Crystal  Symmetry  Functional  Remark  Highest Γ-point phonon frequency [cm-1]
Au3 Ru1  Cmmm, no. 65  BEEF-vdW  without LO-TO splitting  156